r²SCAN gives an O atom (bonded to 2 In, 1 Ga and 1 Zn; 2.96 Å from the defect) at an O vacancy holding one H (charge -1; as H on metal; the missing O was bonded to 1 In, 1 Ga and 1 Zn; nearest metals Ga at 1.8 Å, Zn at 2.1 Å, In at 2.6 Å, Zn at 2.7 Å and Zn at 3.3 Å) in am-InGaZnO4 (remark: such values missed their lab check; a learned potential made the glass; it may ionize in a larger cell; metals trap two of the electrons, and in HSE06 such forms are almost never as stable as charge +1; includes a lasting rearrangement of the glass) a quadrupole coupling C_Q of ¹⁷O of 3.24 MHz and a field-gradient asymmetry η of 0.86.